Simulation summary

Calculations on spinel CdAl2O4 (Fd-3m) (+1.5% shear strain between [110] and [001]) with DD-PBE0 yield a calculated smallest direct gap of 5.566 eV.
Calculations on CdZn2STe2 (I-4m2) (-3% uniaxial strain along [001]) with DD-PBE0 yield a calculated smallest direct gap of 1.751 eV.
Calculations on In4ZnN4S (R3m, #160) (+2% (0001) biaxial strain, out-of-plane dimension fixed) with HSE06 hybrid DFT yield a calculated smallest direct gap of 0.344 eV.
With DFT-LDA, we obtain for ordered AlP0.25As0.75 (P-4m2, #115) ((001)-plane biaxial strain: +1%) a calculated smallest direct gap of 1.302 eV.
Calculations on AgGaC4N4 (P-43m) with HSE06 hybrid DFT yield a calculated smallest direct gap of 5.823 eV.
With HISS+SOC, we obtain for Sc2CuAgSe4 (I-42m, #121) a calculated smallest direct gap of 2.689 eV and a hole mass (harmonic mean over directions) of 1.299 m_e.
With DD-RSH-CAM, we obtain for Cd3MgSSe3 (R3m, #160) a calculated smallest direct gap of 2.342 eV.
With HSE06 hybrid DFT, we obtain for CsPN2 (Fd-3m, #227) a calculated smallest direct gap of 4.300 eV.